{"compound": "non-crystalline In–Ga–Zn oxide with [In]:[Ga]:[Zn] = 1:4:1", "system": "O atom (neighbours Ga at 1.83 Å (which has 4 O), Zn at 1.88 Å (4 O), In at 2.15 Å (6 O)), pristine structure from quench run 8, 1 eV line broadening, absolute energy scale set by the measured peak of ZnO", "method": "LAK with a full core hole on r²SCAN geometries", "remark": "such values missed their lab check; a learned potential made the glass", "O K-edge absorption threshold (taken at a cross-section of 0.25 Mb) [eV]": 532.41, "intensity-weighted mean energy of the O K-edge absorption (528–548 eV) [eV]": 538.48, "energy of the 1st of 4 peaks in the oxygen K-edge X-ray absorption spectrum [eV]": 534.2, "position of the 2nd of 4 oxygen K-edge absorption peaks [eV]": 536.0, "O K-edge XANES peak position (peak 3 of 4) [eV]": 537.9, "O K-edge XAS peak position (4th of 4 peaks) [eV]": 546.3}
{"compound": "MoCl4* + Al* → MoCl3* + AlCl* on Mo(321) (5.4 Al/nm² precoverage)", "system": "periodic surface cell of 1.11 square nanometres", "method": "r²SCAN+rVV10//rev-vdW-DF2", "remark": "the same calculation in rev-vdW-DF2 missed its lab check on clean surfaces' barriers; it may split as it lands; only an estimate, as no saddle converged", "activation energy Ea (reference: reactants adsorbed separately) [eV]": 0.74}
{"compound": "pristine m-HfO2(-111) surface", "system": "band of the C-H stretch of CH3 bonded to Si (one mode per cell) at the reacting site after the step SiMe3Cl → SiMe3* + Cl*, slab model with a cell area of 1.3 nm²", "method": "PBEsol", "remark": "the product may have lower forms", "d_avg of the bonds involved in the stretching mode [Å]": 1.106}
{"compound": "reaction Ru(C6H6)(chd)* → Ru(C6H6)* + chd* on Ru(0001) precovered with 3.8 NH per nm²", "system": "1.59 nm² cell, chd: 1,3-cyclohexadiene", "method": "rev-vdW-DF2", "remark": "this method missed its lab check on clean surfaces' barriers; only an estimate, as no saddle converged", "transition-state energy relative to the adsorbed reactant [eV]": 4.14, "apparent activation energy relative to the gas-phase reactant [eV]": 3.01}
{"compound": "Ti diffusion along the Mo(110)/Ta-terminated WC-type TaN(0001) coincidence interface", "system": "15:14 surface unit cells, twist angle 0.4°, in-plane strain in TaN of 1.4% and -0.7%", "method": "PBEsol", "remark": "the same calculation in r2SCAN missed its lab check; an idealized interface", "energy difference between substitutional Ti and the most stable state of Ti there [eV]": 0.00, "energy of the Ti_Mo–v_Mo pair above the most favourable Ti configuration there [eV]": 2.92}
{"compound": "w-AlN", "system": "aluminum vacancy defect next to aluminum-site magnesium, charge -1, spin 3/2, about Cs symmetry, nucleus: Mg with 4 N at 2.00 to 2.03 Å, part of the defect, 2.02 Å from the atom with the most spin", "method": "DD-PBE0 on HSE06 geometries", "spin density integrated over the atom's Voronoi cell [electrons]": 0.004}
{"compound": "clean (10-10) surface of InN", "system": "reaction AlCl3(g) → AlCl2* + Cl* (dissociative adsorption; AlCl2 goes to the N atom and Cl to the In atom) at two top atoms that face each other across a trough (bare In and bare N), 1.61 nm² simulation cell", "method": "transition-state theory on HSE06-D3(BJ)//r²SCAN+rVV10", "remark": "r2SCAN+rVV10 missed its lab check on barriers", "log10 of the rate coefficient in s⁻¹ for crossing the barrier out of the adsorbed state at 400 °C": 8.8, "log10 of the rate coefficient in s⁻¹ for crossing the barrier out of the adsorbed state at 550 °C": 9.5, "log10 of the rate coefficient in s⁻¹ for crossing the barrier out of the adsorbed state at 700 °C": 9.9}
{"compound": "monoclinic ZrO2", "space_group": "P21/c", "system": "C on O's site next to N on O's site, charge +2, spin 1/2, on the O site with 3 Zr at a mean 2.09 Å and the O site with 3 Zr at a mean 2.09 Å, about C1 symmetry, nucleus: Zr with 6 O at 2.04 to 2.29 Å and 1 C at 2.41 Å, 2.41 Å from the atom with the most spin", "method": "PBEsol on HSE06 geometries", "spin density integrated over the atom's Voronoi cell [electrons]": 0.059}
{"compound": "Mo3Si", "space_group": "Pm-3n", "system": "C trapped at a vacancy of Mo", "method": "r²SCAN", "remark": "not checked against measurements", "log₁₀(N_vac/N_host) for a trapped C fraction of 0.5 at T = 100 °C": -31.5, "log₁₀(N_vac/N_host) for a trapped C fraction of 0.5 at T = 400 °C": -17.8, "log₁₀(N_vac/N_host) for a trapped C fraction of 0.5 at T = 800 °C": -11.5}
{"compound": "surface step Al(CH3)3(ads) → Al(CH3)2(ads) + CH3(ads) on Al/Sc-terminated Al3Sc(111) with a preadsorbed N(CH3)2 coverage of 4.3 nm⁻²", "system": "periodic surface cell of 1.16 square nanometres", "method": "rev-vdW-DF2", "remark": "this method missed its lab check on clean surfaces' barriers; the saddle has no imaginary mode on a rigid slab; the layer rearranges into a higher form than its reference, and a lower one may exist; the barrier may be too low, as DFT didn't follow the whole path; it binds differently on the clean surface", "TS energy shift, covered minus clean surface, gas-referenced [eV]": 1.22}
{"compound": "an extra Cu atom in organosilicate glass (SiCOH) with two methyl groups to three Si", "system": "charge 0, mean over cells", "method": "r²SCAN", "remark": "the glass is a bond-switching model; charge or spin leaves the guest in some cells", "elastic strain energy of the glass network at the migration transition state [eV]": 3.05}
{"compound": "CF3CO on Ir(111) with 2.9 preadsorbed I atoms per nm²", "system": "periodic surface cell of 1.03 square nanometres", "method": "optB88-vdW//rev-vdW-DF2", "remark": "the same calculation in rev-vdW-DF2 missed its lab check on clean surfaces", "formation energy relative to H2O(g), CH4(g), HF(g) and H2(g) [eV]": 3.41, "change in adsorption energy relative to the clean surface (positive = weaker binding) [eV]": -0.08}
{"compound": "a-In-Zn-O (cation ratio In:Zn = 1:2)", "system": "Zn atom (bonded to 4 O; 4.00 Å from the defect) at interstitial H (charge -1; as a hydroxyl; nearest metals Zn at 2.2 Å, Zn at 2.5 Å, Zn at 2.6 Å, In at 2.8 Å and In at 2.9 Å)", "method": "r²SCAN", "remark": "such values missed their lab check; a learned potential made the glass; it may ionize in a larger cell; metals trap two of the electrons, and in HSE06 such forms are almost never as stable as charge +1; the sign means little, as η is near 1", "QCC C_Q for Zn-67 [MHz]": 19.5, "EFG asymmetry parameter η": 0.91}
{"compound": "amorphous Ga2O3 (a-Ga2O3)", "system": "O atom (neighbours Ga at 1.81 Å (which has 4 O), Ga at 1.86 Å (5 O), Ga at 2.15 Å (5 O)), pristine structure from quench run 6, 1 eV line broadening, absolute energy scale set by the measured peak of ZnO", "method": "r²SCAN with a full core hole", "remark": "not checked against measurements; a learned potential made the glass", "O K-edge XANES peak height (absolute cross section, peak 1 of 4) [Mb]": 1.13, "O K-edge XANES peak height (absolute cross section, 2nd of 4 peaks) [Mb]": 0.96, "absolute height of the 3rd of 4 oxygen K-edge absorption peaks [Mb]": 0.84, "O K-edge NEXAFS peak height (absolute cross section, 4th of 4 peaks) [Mb]": 0.39}
{"compound": "alpha-quartz SiO2", "space_group": "P3221", "system": "silicon-site tin next to silicon-site aluminum, total magnetization (μB): 0 for q = -1, 1 for q = -2", "method": "HISS", "remark": "the same atoms are lower as another defect; the pair isn't bound at some charges; such values missed their lab check", "PL FWHM (0 K, hole capture, initial charge -2) [eV]": 0.66}
{"compound": "Si", "space_group": "Fd-3m", "system": "Au on Si's site at the 90° Shockley partial, Burgers vector 1/6⟨112⟩, line along ⟨110⟩, glide plane (111), core structure: glide set, with the single-period reconstruction, one defect per 15.4 Å of line", "method": "r²SCAN", "dNN(Au) at the dislocation core, q = 0 [Å]": 2.39, "Löwdin charge on Au at the dislocation core in charge state 0 [e]": 0.69, "m_Hirshfeld(Au) at the dislocation core, q = 0 [μB]": 0.15, "lowest-energy site to core center distance (q = 0) [Å]": 1.2, "percentage excess in Voronoi volume, in the pristine core, at its preferred site in charge state 0 [%]": -1.2}
{"compound": "a-In-Ga-O (cation ratio In:Ga = 1:5)", "system": "Ga atom (neighbours O at 1.79, 1.80, 1.85 and 1.95 Å; nearest metal Ga at 2.73 Å; 2.97 Å from the defect) at interstitial H (charge +1; as a hydroxyl; nearest metals Ga at 2.4 Å, In at 2.6 Å, Ga at 2.7 Å, Ga at 2.9 Å and Ga at 3.0 Å)", "method": "LAK on r²SCAN geometries", "remark": "such values missed their lab check; a learned potential made the glass", "quadrupole interaction constant C_Q of the ⁷¹Ga nucleus [MHz]": 25.3, "EFG asymmetry parameter η": 0.57}
{"compound": "alpha-Al2O3", "system": "aluminum vacancy defect next to aluminum-site yttrium, most stable configuration of each charge state", "method": "r²SCAN", "remark": "not checked against measurements", "defect relaxation volume in charge state -3 at EF = E_VBM [Å3]": 19.9, "relaxation volume at charge -3, Fermi level at the bottom of the conduction band [Å3]": -4.0, "linear strain dependence of the formation energy under in-plane biaxial tension on (001), defect charge -3, Fermi level pinned at the valence band edge [meV/%]": -656, "dE_f/dε for uniaxial stress ∥ [100] (ε > 0 in tension, q = -3, EF = E_VBM, min. over orientations) [meV/%]": -271, "maximum strain derivative of the defect formation energy over orientations, uniaxial tension along [100], charge state -3, Fermi level at the VBM [meV/%]": -169}
{"compound": "clean InP(110) surface with an adsorbed Mg_2 cluster", "system": "lowest-energy structure found, unreacted with the surface", "method": "rev-vdW-DF2", "remark": "the same calculation in r2SCAN+rVV10 missed its lab check; the intact adatom is only metastable; the flat form isn't level", "binding energy per atom relative to isolated adatoms (positive = bound) [eV]": -0.21, "energy to remove one atom from the cluster as an isolated adatom [eV]": -0.43}
{"compound": "surface reaction AlClI2* → AlClI* + I* over θ-CuAl2(101) (Al/Cu termination)", "method": "RPBE//rev-vdW-DF2", "remark": "this method puts whole depositions too far uphill", "reaction energy E_rxn, non-interacting separate adsorbates [eV]": -0.14}
{"compound": "gas-phase reaction Ru(allyl)2(CO)2 → Ru(allyl)(CO)2 + allyl", "method": "a collision-limit estimate on CCSD(T)//PBE0-D3(BJ)", "remark": "not checked against measurements; the program warned about an electronic state", "log10 k∞ (s⁻¹), upper bound, 400 °C": 0.3}
{"compound": "diamond-cubic Ge", "space_group": "Fd-3m", "system": "vacancy of Ge next to interstitial O, net spin 0 μB at charge 0 and 1 μB at charge -1", "method": "HSE06", "remark": "such values missed their lab check", "emission bandwidth at 0 K for electron capture by a center of charge 0 [eV]": 0.08, "PL FWHM (0 K, hole capture, initial charge -1) [eV]": 0.08}
{"compound": "t-phase ZrO2 (P42/nmc) with 6.25% Ba (cation-site basis) and 3.12% compensating O vacancies (O-site basis)", "system": "lattice-matched to the polar phase's (111) plane under -2% biaxial strain, own minimum-energy orientation, cation disorder from a single Zr30Ba2O62 SQS", "method": "HSE06 on r²SCAN+rVV10 geometries", "remark": "not checked against measurements; the tetragonal cell is distorted, and is tetragonal only on average", "top of the occupied states relative to that of the polar orthorhombic Pca2_1 film, anion-aligned [eV]": 0.08, "CBM relative to the polar Pca21 film's CBM, anion-aligned [eV]": 0.17}
{"compound": "interstitial H near the interface of SiO2 on relaxed Si0.25Ge0.75(001)", "system": "0.4 Å into the Si0.25Ge0.75 from interface 1, bonded to 2 Si at charge +1, bonded to 1 Si at charge -1, Fermi level at the VBM of Si0.25Ge0.75, against H2 molecules", "method": "HSE06", "remark": "one site in one model; its rebonding leaves an atom further out short of a bond; not checked against measurements", "defect formation energy in charge state -1 [eV]": 1.70}